Calculated properties

When the transition state of the gas-phase abstraction Si(OCH3)4 + OH → Si(OCH2)(OCH3)3 + H2O (doublet path) is calculated with ωB97X-D3(BJ), the abs(ν_imag) is 829 cm-1, the net Hirshfeld charge on the first reactant moiety is 0.14 e and the N_α − N_β on the first reactant fragment is 0.35. We ran ωB97M-V/SMD//B3LYP-D4 on the attack of aqueous F⁻, accompanied by NH4⁺, on SiCN (modeled by the Si(CH3)(OH)2-NHSiH3 cluster) with rupture of the Si–N bond (extra explicit H2O: 3, etchant: 1 mol/L, preassociated, mechanism: associative) (remark: this method missed its lab check) and found that its Gibbs energy change ΔG for forming the prereaction complex from the separated reactants at 25 °C is 19.9 kJ mol⁻¹, its G_rel of the 1st TS (forming Si–F bond, 25 °C, zero at separated reactants) is 55.4 kJ mol⁻¹, its Gibbs free energy of the first intermediate (adduct) relative to the separated reactants at 25 °C is 39.8 kJ mol⁻¹, its free energy of the hydrogen-transfer transition state TS2 with respect to the isolated reactants at 25 °C is 59.6 kJ mol⁻¹, its free energy of intermediate 2 (an adduct) with respect to the isolated reactants at 25 °C is 30.3 kJ mol⁻¹ and its Gibbs free energy of TS3 (Si-N bond cleavage) relative to the separated reactants at 25 °C is 30.8 kJ mol⁻¹. When an extra Hf atom in amorphous W39Si23N38 (relaxed from the largest voids, mean over sites) is calculated with DFT-r2SCAN (remark: not checked against measurements; a learned potential made the glass; the glass settled further at some sites; an estimate, as the glass settled further at some sites), the formation energy in the Hf-rich limit (bulk Hf reference) is -2.05 eV. We ran rev-vdW-DF2 on SiH3Cl* → SiH2Cl* + H* on Ni/Si-terminated NiSi(111) with 1.9 Me-amd per nm² (1.54 nm² cell, Me-amd: N,N'-dimethylacetamidinate) (remark: not checked against measurements; an adsorbed state may be short-lived; the layer rearranges into a higher form than its reference, and a lower one may exist; the search may have missed a lower arrangement of the layer) and found that its energy of reaction with all species adsorbed separately is -1.07 eV. We ran DD-r2SCAN on a defect pair of a Ga vacancy and S replacing O in monoclinic Ga2O3 (4 O around the Ga site (mean 1.84 Å) and 3 Ga around the O site (mean 1.91 Å), M = 0 μ_B for charge -1, 1 μ_B for charge -2, charge -1 in its metastable form) (remark: the same atoms are lower as another defect; a lower electronic state was found; one charge is never the lowest (negative U); from an extrapolated curve; such values missed their lab check) and found that its reorganisation energy λ for q = -2, starting at the q = -1 equilibrium geometry is 3.47 eV. When one Cd atom on free-standing monolayer 1H-WS2 with a vacancy of one W and three of its S neighbours (cut from the upper face) is calculated with rev-vdW-DF2 on r2SCAN+rVV10 geometries (remark: not checked against measurements; leaving the opening costs more), the crossing barrier from the upper face to the lower face, with the landed adatom as initial state is 0.56 eV and the penetration barrier from below, relative to the landing site is 0.55 eV. When the reaction TaCp(NH)* → Ta(NH)* + (Cp)* on N-terminated ε-TaN(10-11) is calculated with optB88-vdW//rev-vdW-DF2 (remark: this method puts whole depositions too far uphill), the energy of reaction with all species adsorbed separately is 0.78 eV. We ran DD-RSH-CAM on Pd on Mg's site in MgZn7Se8 in F-43m (an ordered alloy) and found that its ZPL energy for hole capture by the -1 charge state is 1.67 eV, its reorganisation energy λ for hole capture by a centre of charge -1 is 0.27 eV, its average phonon energy for hole capture in charge state -1 is 24 meV, its lower-bound estimate of the Huang–Rhys parameter S for hole trapping in charge state -1 is 11.4, its classical barrier ΔE_b for non-radiative hole capture in the -1 charge state is 1.78 eV and its vertical emission energy for radiative hole capture by the -1 state is 1.39 eV. When gaseous TiHCl3 (name: trichlorohydridotitanium) is calculated with binary-encounter-Bethe (BEB) theory on G0W0 levels//ωB97X-D3(BJ) (remark: not checked against measurements), the Maxwellian EII rate coefficient at kT_e = 2 eV is 2e-16 m³/s, the Maxwellian EII rate coefficient at kT_e = 3 eV is 2.2e-15 m³/s, the Maxwellian EII rate coefficient at kT_e = 5 eV is 1.7e-14 m³/s and the Maxwellian EII rate coefficient at kT_e = 10 eV is 9.4e-14 m³/s. When an ordered monolayer of the phosphonic acid C11H25O4P (R-PO(OH)2 → RPO3H* + H*, R = 11-hydroxyundecyl, H* on a surface anion) on uncoated rutile-phase TiO2(110) is calculated with r2SCAN+rVV10 on rev-vdW-DF2 geometries (remark: not checked against measurements; sensitive to the slab's thickness; a small difference, which magnifies errors; at one density or more, protons moved, so the layer isn't quite the equation's product), the reaction energy ΔE_r per molecule inserted into the monolayer (from 2.61 to 3.49 molecules/nm², negative if downhill) is -3.3 eV. We ran r2SCAN ΔSCF on r2SCAN+rVV10 geometries on a Mo atom (in ClMoO2; bonded to 2 O and Cl, and to 2 O of the surface) of reacted MoO2Cl2 (split into ClMoO2 (on O and Y) and Cl (on Y)) on hydroxylated bixbyite Y2O3(111), with 3.1 bridging OH per nm² (coverage 0.52 per nm²) (remark: its lab check passed, but had no case like this; its calibration, in a metal, may not carry over; other products may be lower; less sure, as electrons probably drifted into a level that the hole pulls down; functionals disagree widely; less sure for a transition metal in a compound) and found that its Mo 3d5/2 core ionization energy (relative to the vacuum level of the surface with no adsorbate, calibrated using one experimental peak) is 236.03 eV. We ran rev-vdW-DF2 on r2SCAN+rVV10 geometries on the reaction Al-O + CH3OH → Al-OCH3 + H-O of one molecule with one Al-O bond in LaAlO3 in the amorphous state (one representative 1.81 Å bond forming angles of 94°, 97° and 158° at O, with 4 O ligands on the attacked Al and 2 Al and 2 La on the leaving O) (remark: barely checked against measurements; a learned potential made the glass; other bonds change too; probably about 0.2 eV too low, to judge by coupled cluster on molecules; the search is unsure in glasses with a metal; the attacked bond doesn't fully break) and found that its energy of the activated complex relative to the free gas and the bare glass is 3.16 eV. When zinc and molybdenum co-doped tetragonal-phase ZrO2 (P42/nmc), at 3.12% and 3.12% of cation sites, respectively (zero stress, one Zr30ZnMoO64 special quasirandom structure (SQS)) is calculated with HSE06 on r2SCAN+rVV10 geometries (remark: the same calculation in r2SCAN+rVV10 missed its lab check), the E − E_Pca2_1 is 7.9 meV per formula unit. We ran transition-state theory with Eckart tunneling on ωB97M-V//ωB97X-D3(BJ) on the gas-phase oxidative addition Rh(C2H4)2(acac) + PH3 → RhH(C2H4)2(acac)(PH2) (acac: acetylacetonate) (remark: this method missed its lab check on rates; may be far slower at low pressure) and found that its log10(k_∞/k_coll) at 100 °C is -12.8, its log10(k_∞/k_coll) at 200 °C is -11.1, its log10(k_∞/k_coll) at 300 °C is -9.9 and its log10(k_∞/k_coll) at 400 °C is -9.0. We ran DFT-r2SCAN on a Zn atom (bonded to 4 O; to 5 O without the defect; 3.94 Å from the defect) at interstitial H (charge +1; as a hydroxyl; nearest metals Ga at 2.4 Å, Zn at 2.5 Å, Zn at 2.5 Å, Zn at 2.7 Å and Zn at 2.7 Å) in non-crystalline Ga-Zn oxide of metal composition Ga:Zn = 1:2 (remark: not checked against measurements; a learned potential made the glass; includes a lasting rearrangement of the glass; without the cell's charged background, about 0.2 eV higher per unit of positive charge; with the core hole its sign may differ) and found that its initial-state Zn 1s core-level shift (CLS) from the mean Zn binding energy in the defect-free film is 0.03 eV and its Zn 1s BE shift (initial state only, same atom, defective minus pristine) is -0.06 eV. We ran binary-encounter-Bethe (BEB) theory on G0W0 levels//ωB97X-D3(BJ) on gaseous SiH(OH)3 (name: trihydroxysilane) (remark: not checked against measurements) and found that its electron-impact total ionization cross section (TICS) at 200 eV is 7.44 Å², its electron-impact total ionization cross section (TICS) at 500 eV is 4.58 Å² and its electron-impact total ionization cross section (TICS) at 1000 eV is 2.82 Å². When a surface Ir atom (bonded to 9 Ir, and to O of the adsorbate; level with the adsorbate-free surface's top heavy atom; one of 2 alike) beside the adsorbed product of the step Cu(acac)2 → Cu(acac)* + acac* on pristine iridium (111) substrate (surface coverage 0.98 nm⁻²) is calculated with r2SCAN+rVV10 (remark: the product may have lower forms), the minimum Ir–Ir bond length is 2.68 Å, the largest bond length d(Ir–Ir) is 2.76 Å and the surface–adsorbate Ir–O bond length is 2.14 Å. When an O atom (of a hydroxyl; neighbours Ga at 1.88 Å (which has 4 O), In at 2.11 Å (4 O); H at 1.005 Å; 1.0 Å from the defect) at interstitial H (charge +1; as a hydroxyl; nearest metals Ga at 2.4 Å, Ga at 2.5 Å, In at 2.6 Å, Ga at 2.7 Å and In at 3.0 Å) in a-InGaZnO (In:Ga:Zn = 1:2:1) (broadening width 1 eV, energies corrected to reproduce the experimental peak in ZnO) is calculated with r2SCAN with a full core hole (remark: such values missed their lab check; a learned potential made the glass), the onset energy of the oxygen K-edge NEXAFS spectrum at the 0.25 Mb level is 533.56 eV, the centre of gravity of the oxygen K-edge X-ray absorption spectrum over 528–548 eV is 539.77 eV, the photon energy of the 1st of 2 absorption maxima at the oxygen K edge is 534.7 eV and the O K-edge absorption peak energy (2nd of 2 peaks) is 539.3 eV. We ran optB88-vdW//rev-vdW-DF2 on the OH* → H* + O* step on HfSi(210) terminated by Si (axes b < c < a) (remark: the same calculation in rev-vdW-DF2 missed its lab check) and found that its reaction barrier measured from the adsorbed reactant is 1.18 eV. When Tm:HfO2 in the antipolar Pbca phase, 12.5 cation% Tm, with compensating V_O on 3.12% of O sites (zero stress, one Hf28Tm4O62 special quasirandom structure (SQS)) is calculated with HSE06 on r2SCAN+rVV10 geometries (remark: not checked against measurements; 4f levels left out), the HOMO energy relative to the polar Pca2_1 phase, anion-aligned is -0.08 eV and the ΔE_C relative to the polar Pca21 phase (aligned at the anions) is -0.05 eV. We ran PBE0-D3(BJ)/SMD//B3LYP-D4 with 12 explicit outer waters on [Sc(C2H6O7P2)(H2O)5]⁺ = [Sc(C2H5O7P2)(H2O)4] + H2O + H⁺ (aqueous) (ligand, in any protonation state: 1-hydroxyethane-1,1-diphosphonate) (remark: the same calculation in ωB97M-V/SMD missed its lab check; the method's mean absolute error on like measurements is 2.2 log units) and found that its −log K_a at 25 °C is 0.9. When a Zn atom (bonded to 4 O; 3.17 Å from the defect) at interstitial H (charge +1; as a hydroxyl; nearest metals Zn at 2.5 Å, In at 2.6 Å, In at 2.6 Å, In at 3.0 Å and Zn at 3.2 Å) in non-crystalline In-Zn oxide of metal composition In:Zn = 5:1 is calculated with DFT-r2SCAN (remark: such values missed their lab check; a learned potential made the glass), the ⁶⁷Zn quadrupolar coupling constant C_Q is -21.7 MHz and the EFG asymmetry parameter η is 0.60. When an O atom (bonded to 1 In and 2 Ga; 3.90 Å from the defect) at interstitial H (charge +1; as a hydroxyl; nearest metals In at 2.6 Å, In at 2.7 Å, In at 2.7 Å, Ga at 2.8 Å and In at 3.0 Å) in a-InGaZnO (In:Ga:Zn = 3:2:1) is calculated with HSE06 on r2SCAN geometries (remark: such values missed their lab check; a learned potential made the glass), the ¹⁷O QCC (C_Q) is 5.75 MHz. We ran DFT-r2SCAN on an O atom (bonded to 1 Ga and 2 Zn at 1.82 to 2.03 Å) in non-crystalline Ga-Zn oxide of metal composition Ga:Zn = 2:1 (no defects, quench #6) (remark: such values missed their lab check; a learned potential made the glass) and found that its ¹⁷O QCC (C_Q) is 5.34 MHz and its EFG asymmetry parameter η is 0.55. When an O atom (neighbours Ga at 1.82 Å (which has 4 O), In at 2.10 Å (4 O), In at 2.14 Å (5 O); 2.39 Å from the defect) at an O vacancy (charge 0; the missing O was bonded to 2 In and 1 Ga; nearest metals Ga at 1.6 Å, In at 1.8 Å, In at 2.5 Å, In at 3.3 Å and In at 3.5 Å) in a-InGaZnO (In:Ga:Zn = 4:1:1) (broadening width 1 eV, energies corrected to reproduce the experimental peak in ZnO) is calculated with r2SCAN with a full core hole (remark: such values missed their lab check; a learned potential made the glass), the onset energy of the oxygen K-edge NEXAFS spectrum at the 0.25 Mb level is 531.66 eV, the centre of gravity of the oxygen K-edge X-ray absorption spectrum over 528–548 eV is 538.48 eV, the photon energy of the 1st of 3 absorption maxima at the oxygen K edge is 534.3 eV, the O K-edge absorption peak energy (2nd of 3 peaks) is 537.4 eV and the position of the 3rd of 3 oxygen K-edge X-ray absorption peaks is 545.5 eV. We ran DFT-r2SCAN on Sb on Hf's site in HfN in Fm-3m (remark: not checked against measurements) and found that its defect formation energy of dissolved Sb, chemical potentials fixed by bulk Sb and bulk Hf is 7.69 eV. We ran rev-vdW-DF2 on an ordered monolayer of the phosphonic acid C6H6F9O3P (R-PO(OH)2 → RPO3H* + H*, R = 1H,1H,2H,2H-perfluorohexyl, H* on a surface anion) on uncoated wurtzite-phase ZnO (10-10) (surface density 2.39 molecules per nm², 2 in each cell) (remark: not checked against measurements) and found that its grafting energy per molecule from the vapour onto the ungrafted surface (favourable when negative) is -3.69 eV and its ΔE_rxn per unit area (vs uncoated surface + gas, negative if exothermic) is -8.8 eV/nm². We ran transition-state theory with Eckart tunneling on r2SCAN-D4//ωB97X-D3(BJ) on the abstraction RuH2(PF3)4(g) + CH3(g) → RuH(PF3)4(g) + CH4(g) (remark: not checked against measurements; overstated, as the saddle lies below the reactants) and found that its base-10 logarithm of the limiting high-pressure rate constant k_∞ in cm³ molecule⁻¹ s⁻¹ at 100 °C is -12.3, its base-10 logarithm of the limiting high-pressure rate constant k_∞ in cm³ molecule⁻¹ s⁻¹ at 200 °C is -12.4, its base-10 logarithm of the limiting high-pressure rate constant k_∞ in cm³ molecule⁻¹ s⁻¹ at 300 °C is -12.5 and its base-10 logarithm of the limiting high-pressure rate constant k_∞ in cm³ molecule⁻¹ s⁻¹ at 400 °C is -12.5. When Os replacing Ga in GaAs (charge 0, spin 1/2, about C3v symmetry, nucleus: Ga with 4 As at 2.45 to 2.46 Å, 4.09 Å from the atom with the most spin, mean of 3 alike) is calculated with DFT-HSE06 (remark: sensitive to the k-mesh; the isotropic part lacks core polarization), the isotropic hyperfine parameter a(⁶⁹Ga) is 224 MHz and the axial hyperfine coupling constant b of ⁶⁹Ga (with A∥ = a + 2b) is 8.18 MHz. When a slab model of the orthorhombic Pca21 Hf0.5Zr0.5O2 (100) surface (free-standing, 6 cation layers) (polar c axis, alternate Hf and Zr layers, 1 × 2 in-plane cell, bare surfaces, 1 Ba-for-Hf substitution and 1 O vacancy per 51 Å² cell, dopants in the outermost cation plane at the face that had the lower vacuum level before doping) is calculated with LDA on r2SCAN+rVV10 geometries (remark: not checked against measurements), the solution energy per Ba, taking up rock-salt BaO and giving off monoclinic HfO2 is -1.533 eV per Ba and the ΔE_vac(doped) − ΔE_vac(undoped), both taken as the originally higher-E_vac face minus the originally lower one is 1.77 eV. When the gas-phase ligand exchange HfHCl3 + AlH3 → HfH2Cl2 + AlH2Cl is calculated with ωB97M-V//ωB97X-D3(BJ) (remark: not checked against measurements), the enthalpy of reaction at 298 K is 44.9 kJ mol⁻¹, the molar Gibbs energy change on reaction at 100 °C and a pressure of 1 bar is 37.7 kJ mol⁻¹, the molar Gibbs energy change on reaction at 200 °C and a pressure of 1 bar is 35.3 kJ mol⁻¹, the molar Gibbs energy change on reaction at 300 °C and a pressure of 1 bar is 32.8 kJ mol⁻¹ and the molar Gibbs energy change on reaction at 400 °C and a pressure of 1 bar is 30.3 kJ mol⁻¹. We ran DFT-r2SCAN on cubic CoAl in Pm-3m (uniaxial tension along [100] superimposed on a constant hydrostatic pressure of 4 GPa, other stress components relaxed, stress and strain relative to the hydrostatic state) (remark: run without spin, though a magnetic state lies lower at the highest stress) and found that its spacing of the Co-Co neighbours stretched most by the load at 12.5% strain in tension is 3.152 Å, its spacing of the Co-Co neighbours stretched most by the load at 15% strain in tension is 3.222 Å, its spacing of the Co-Co neighbours stretched most by the load at 17.5% strain in tension is 3.292 Å, its spacing of the Co-Co neighbours stretched most by the load at 20% strain in tension is 3.362 Å, its spacing of the Co-Co neighbours stretched most by the load at 22.5% strain in tension is 3.432 Å and its spacing of the Co-Co neighbours stretched most by the load at 25% strain in tension is 3.502 Å.